Simulation summary

| crystal | symmetry | theory | E_f [eV/atom] | lab value |
|---|---|---|---|---|
| Bi2Th2O6Se | Pnnm, #58 | HSE06 hybrid DFT | -2.6 | - |
| Si2Te3 | R-3m, #166 | rev-vdW-DF2 | 0.1 | Si2Te3 (P-31c): formation enthalpy -18.3 kcal/mol (mass spectrometry of vapour) |
| BeSiS3 | C2221, #20 | r2SCAN+rVV10 | -0.9 | - |
| sulvanite-type Cu3VTe4 | P-43m, #215 | r2SCAN meta-GGA | -0.3 | - |
| Pd5P8S2 | P21/c, #14 | rev-vdW-DF2 | -0.4 | - |
| TlErSe2 | R-3m, #166 | r2SCAN+rVV10 | -1.6 | - |
| MgCo2O4 | Cmcm | r2SCAN meta-GGA | -1.7 | - |
| Sc3IrC4 | Immm, #71 | r2SCAN meta-GGA | -0.6 | - |
| Mg3WO6 | Pc, #7 | r2SCAN+U | -2.7 | - |
| NaNbO2 | R3m, #160 | r2SCAN meta-GGA | -2.4 | - |
| LiNbO3-type ZnTiO3 | - | r2SCAN+U | -2.6 | ZnTiO3 (R-3): formation enthalpy -309.1 kcal/mol (298 K) |
| LuBN2 | P21 | r2SCAN meta-GGA | -1.6 | - |
| TiNbRu2 | P4/mmm | DFT (PBEsol) | -0.5 | - |
| Ta2W3Si10 | I4/mmm, #139 | r2SCAN meta-GGA | -0.3 | - |
| TlS | Fm-3m, #225 | DFT (PBEsol) | -0.2 | TlS (I4/mcm): formation enthalpy -52.72 kJ/mol, or -0.2732 eV/atom (298 K) |
| RbAg3Au2 | Cmmm | r2SCAN meta-GGA | -0.1 | - |
| (OF2)(CF4) | Cm, #8 | r2SCAN+rVV10 | -1.3 | - |
| Cs2P4O11 | P21212, #18 | HSE06 hybrid DFT | -2.2 | - |
| YFe3CoSb12 | R-3, #148 | r2SCAN meta-GGA | -0.1 | - |
| InSbTe | Pnma, #62 | rev-vdW-DF2 | -0.2 | - |
| PbSn2O5 | Pbam, #55 | r2SCAN meta-GGA | -1.7 | - |
| CdIn2GeN4 | I-42m, #121 | r2SCAN meta-GGA | -0.1 | - |
| YCu3O3 | Im-3 | r2SCAN+U | -1.7 | - |
| PaIrSn | F-43m | r2SCAN meta-GGA | -0.8 | - |
| Ni2P2O7 | Fdd2, #43 | r2SCAN+U | -2.1 | - |
| D03-ordered Fe3Co | - | r2SCAN meta-GGA | -0.1 | - |
| Ho2AgIn3 | P3m1, #156 | r2SCAN meta-GGA | -0.6 | - |
| Ir2SiSb2Te | P21, #4 | HSEsol | -0.6 | - |
| MgZr3N | Pm-3m, #221 | r2SCAN meta-GGA | -0.8 | - |
| Pb2Te7O16 | C2, #5 | PBE0 | -1.0 | - |
| CaMgMn2O4 | R-3m | r2SCAN meta-GGA | -2.4 | - |
| HfTa2As | Cmcm, #63 | r2SCAN meta-GGA | -0.6 | - |